Q: What does r²SCAN with HSE06 band edges give for PdCu deposited on H-terminated diamond (111) (remark: this method failed its lab check)?
A: The n-SBH is 4.71 eV and the p-SBH is 0.59 eV.

Task: estimate the r²SCAN+rVV10 with HSE06 band edges result for Ti (11-20)/ML MoTe2 (remark: the sheet didn't stay whole; this method failed a lab check: a barrier's change between two contacts, against spectra).
Answer: n-SBH 0.891 eV and p-SBH 0.485 eV

Task: estimate the r²SCAN result for PtZn on α-Ga2O3(0001).
Answer: interfacial energy 1.30 J m⁻²

Task: estimate the r²SCAN+rVV10 result for P21/c As2S3(010) on Pbam PbZrO3(100).
Answer: ideal work of separation 0.47 J m⁻², minimum interfacial distance 1.83 Å and interface dipole 0.97 eV

Task: estimate the r²SCAN+rVV10 with HSE06 band edges result for a body-centered tetragonal In (110) contact to trigonal SiO2 (01-11) (remark: this method failed a lab check: a barrier's change between two metals on one substrate).
Answer: n-SBH 3.16 eV and p-SBH 4.71 eV

Q: What does r²SCAN+rVV10 with HSE06 band edges give for rock-salt MgO (100) on an orthorhombic BaZnF4 (010) substrate?
A: The valence band offset of MgO with respect to BaZnF4 is 3.18 eV and the conduction band offset of MgO with respect to BaZnF4 is 2.71 eV.

Q: What does r²SCAN+rVV10 with HSE06 band edges give for Rh (001)/TeO2 (100)?
A: The n-SBH is 2.15 eV.

Q: What does HSE06 + SOC give for an In0.4375Al0.0625Ga0.5P/In0.3125Al0.6875As0.1875P0.8125 heterostructure, coherently strained to (110)-oriented GaAs?
A: The conduction band offset of In0.3125Al0.6875As0.1875P0.8125 with respect to In0.4375Al0.0625Ga0.5P is -0.148 eV, the valence band offset of In0.4375Al0.0625Ga0.5P with respect to In0.3125Al0.6875As0.1875P0.8125 is 0.207 eV, the calculated bandgap of In0.4375Al0.0625Ga0.5P is 2.045 eV and the calculated bandgap of In0.3125Al0.6875As0.1875P0.8125 is 2.103 eV.

Task: estimate the r²SCAN with HSE06 band edges result for crystalline HfAlN2/a-HfO2 (remark: a learned potential made the glass; doubtful).
Answer: p-SBH 4.594 eV

Task: estimate the r²SCAN+rVV10 result for the fcc Cu (110)/trigonal SrZn2P2 (0001) interface (remark: this method failed a lab check: work of separation).
Answer: ideal work of separation 2.25 J m⁻²

Task: estimate the r²SCAN result for Cu deposited on BAs (001).
Answer: interfacial energy 1.10 J m⁻²

Q: What does r²SCAN+rVV10 give for the orthorhombic Co2Si (001)/orthorhombic Rh2S3 (010) interface?
A: The minimum interfacial distance is 2.03 Å and the interface dipole is -1.02 eV.